DFT results

| crystal | system | theory | remark | result |
|---|---|---|---|---|
| an isolated pair of neutral Tc and Tl atoms | lowest electronic state found, relative to the separate atoms | scalar-relativistic CCSD(T) | not checked against measurements | interaction energy (0.8 Å apart) 750.3 eV; interaction energy (0.9 Å apart) 455.4 eV; interaction energy (1 Å apart) 285.8 eV |
| aqueous conversion of [Mn(NH3)3(OH)(H2O)]⁺ (trigonal bipyramidal, sextet) to [Mn(NH3)3(OH)]⁺ (tetrahedral, sextet) | liquid water as the balancing species | LC-ωPBE-D3(BJ)/SMD//B3LYP-D4 with no outer waters | not checked against measurements | standard Gibbs energy change at 25 °C -7.0 kJ/mol |